Computed values

crystal & case & functional & remark & transition-state energy relative to the isolated neutral site and gas-phase NH$_{3}$ [eV] \\
\hline
host Si-O bond close to the interface of an amorphous HfO$_{2}$ film on amorphous SiO$_{2}$ & 1.3 Å into the amorphous SiO2 from interface 1, total charge 0, reaction: among the atoms of Si-O + NH3, a step that breaks Hf-O, Hf-O, Si-O, Si-N and N-H and forms Si-N and O-H & r2SCAN+rVV10 & one path at one site in one model; a more direct path may be much lower; may include a change elsewhere in the stack; not checked against measurements & 1.40 \\